crystal & symmetry & case & theory & CBM depth below vacuum [eV] \\
\hline
monoclinic Rb2AuCuTe2(100) slab & C2/m, No. 12 & 8.0 Å thick film & DFT (LDA) & 2.30 \\
orthorhombic SrScCuTe3(110) slab & Cmcm, No. 63 & 12.1 Å thick film & GAM & 3.65 \\